{"compound": "bare Ru(0001) slab", "system": "bis(ethylcyclopentadienyl)ruthenium adsorbed on a full inhibitor layer of 3-hexyne (bound by hexyne → C6H9* + ½ H2; 3.2 per nm²), surface cell area 1.57 nm², p = 10 Pa", "method": "transition-state theory on optB88-vdW//r2SCAN+rVV10", "remark": "not checked against measurements; with estimated vibrations", "base-10 logarithm of the equilibrium fractional coverage of the intact adsorbate at 250 °C, without reactions": -6.3}